Compound; Space group; System; Method; Remark; Result
bare Si(100)-p(2x2) slab with buckled dimers compared with an amorphous SiO₂ slab terminated by 4.1 OH per nm²; -; initial uptake of Ge2H6 with no inhibitor, p_precursor = 10 Pa; transition-state theory on rev-vdW-DF2//r2SCAN+rVV10 (no better than guessing on published processes); "this method missed its lab check on sticking probabilities; first steps on ideal surfaces, not a film's selectivity; one patch of a glass that a learned potential made; the limits are for a further step that takes 1 s or no time; the slab has a lower form; this approach missed its lab check on selectivity"; "log10(uptake rate on bare Si / uptake rate on SiO₂) at 600 °C (lower bound) 8.0; upper bound on log₁₀[r_uptake(bare Si)/r_uptake(SiO₂)] at T = 600 °C 10.3"
wurtzite zinc(II) oxide; P6₃mc, no. 186; substitutional magnesium impurity at the zinc site next to a substitutional gallium impurity at the zinc site, charge +1, atom: Mg with 4 O at 1.95 to 2.00 Å, part of the defect; DFT-r2SCAN; -; Mg Bader charge q (ground state) 1.66 e
monoclinic zirconium oxide; -; substitutional molybdenum impurity at the zirconium site, total magnetic moment 0 μB for q = +2 and 1 μB for q = +1; DFT-HSE06; "the host also self-traps holes; such values missed their lab check"; spectral width of the emission at T = 0 K (h⁺ capture, initial q = +1) 0.52 eV
As on Se's site in free-standing monolayer 1T-ZrSe2; -; -; rev-vdW-DF2; -; favored charge state with the Fermi energy at the gap centre -1 e
RuOCp adsorbed on Ru(10-11); -; -; RPBE//rev-vdW-DF2; the same calculation in rev-vdW-DF2 missed its lab check; formation energy ΔEf with respect to solid ruthenium and gaseous CH₄, H₂O and H₂ 5.86 eV
freestanding HfO₂ membrane with (101) faces and 6 cation layers, derived from the tetragonal P42/nmc polymorph; -; indexed on a 3.6 × 3.6 × 5.2 Å cell, bare, doped with 1 La for Hf and 1 interstitial H per 45 Å² cell, dopants in the second cation layer; r2SCAN+rVV10; "this method missed its lab check; the doped film is only metastable; the doped film is only metastable with the dopants in the middle"; energy change on moving La from the middle of the film to the given site (negative if favorable) -0.840 eV per La
amorphous 2:1:1 indium-gallium-zinc oxide; -; "O atom (bonded to 2 In and 1 Ga; 2.65 Å from the defect) at an O vacancy holding two H (charge 0; as two H on metals; the missing O was bonded to 3 In and 1 Zn; nearest metals In at 2.0 Å, In at 2.2 Å, In at 2.3 Å, Zn at 3.1 Å and Ga at 3.6 Å)"; DFT-r2SCAN; "such values missed their lab check; a learned potential made the glass"; "¹⁷O C_Q 4.97 MHz; electric field gradient asymmetry parameter 0.45"
intermediate 1 in the scission of the Si-Ge bond of SiGe (cluster model SiH(GeH₃)F-GeH₃) by the OH⁻ anion in an aqueous medium; -; "3 further explicit waters, etchant at 1 mol/L, associative path; at this point: adduct"; ωB97M-V/SMD//B3LYP-D4; -; "Wiberg bond order between the central Si and the leaving Ge 0.75; charge of the central Si in Knizia's intrinsic atomic orbital scheme 1.00 e; leaving Ge atom charge (IAO) 0.00 e; Wiberg bond order (WBO) of the new silicon–oxygen bond 0.67"
hydrogen interstitial (H_i) in amorphous Ga-Zn oxide with Ga:Zn = 1:1; -; q = -1, hydroxyl with O–Ga = 1.83 Å and O–Zn = 2.03 Å, next O at 1.69 Å from H; DFT-r2SCAN; "a learned potential made the glass; this method's wavenumbers just missed their lab check"; "ω(O-H), harmonic stretch 3107 cm-1; O–H distance 0.997 angstrom; QB(H) 0.62 e"
YCu4In; F-43m; r2SCAN structure; r2SCAN + SOC + Boltzmann transport with a constant mean free path; "not checked against measurements; its Fermi surface is small, so slight doping could change this greatly"; "orbital contribution to the transverse MR ratio (3-axis avg., B·λ = 100 T·nm) 5.1 %; orbital contribution to the transverse MR ratio (3-axis avg., B·λ = 1000 T·nm) 280 %; longitudinal orbital MR ratio [ρ(B) − ρ(0)]/ρ(0) at Bℓ = 100 T nm, three-axis mean 0.26 %; longitudinal orbital MR ratio [ρ(B) − ρ(0)]/ρ(0) at Bℓ = 1000 T nm, three-axis mean 2.8 %"
AlCu; C2/m, no. 12; 0.2 at% Al above stoichiometry, axes chosen so that β = 125°; PBEsol + dilute-defect thermodynamics; the same calculation in r2SCAN missed its lab check on diffusion in compounds; "Q_eff (E_f + Em) for diffusion via Al vacancies, ∥ a, 300 °C 2.21 eV; Q_eff (E_f + Em) for diffusion via Cu vacancies, ∥ a, 300 °C 1.43 eV; Ea,eff(Al_i, ∥a, 300 °C), formation plus migration 1.77 eV; Ea,eff(Cu_i, ∥a, 300 °C), formation plus migration 2.39 eV"
α-Al2O3; R-3c; P on O's site, net spin 0 μB at charge +3 and 1 μB at charge +2, in a metastable form at charge +3; DFT-r2SCAN; "it has rearranged away from the named sites; one charge is never the lowest (negative U); this method missed its lab check"; "(3+/2+) charge transition level above the VBM 2.25 eV; (3+/2+) charge transition level below the CBM 4.90 eV"